First-principles data

| Crystal | Space group | Functional | Lowest optical-branch frequency at the BZ center (negative for an imaginary mode) [1/cm] |
|---|---|---|---|
| NbAl5 | R32 | MACE-MPA-0 (machine-learned potential) | 155.6 |